When KPt2Se3 (#164) is calculated with r²SCAN, the D_calc is 7.05 g/cm3, the decomposition energy ΔEd (compound minus competing phases) is -54 meV per atom and the cohesive energy per atom is 4.05 eV per atom.

We ran r²SCAN on ordered Zr0.75Ti0.25N (#65) and found that its D_calc is 6.84 g/cm3, its decomposition energy ΔEd (compound minus competing phases) is 56 meV per atom, its cohesive energy per atom is 7.01 eV per atom and its D(EF) is 0.36 per eV per atom.

When Sn3Te (#123) is calculated with r2SCAN+rVV10, the D_calc is 6.81 g/cm3, the decomposition energy ΔEd (compound minus competing phases) is 67 meV per atom, the cohesive energy per atom is 3.30 eV per atom and the D(EF) is 0.37 per eV per atom.

When KSmTe2 (#166) is calculated with r2SCAN+rVV10, the D_calc is 5.12 g/cm3 and the decomposition energy ΔEd (compound minus competing phases) is -146 meV per atom.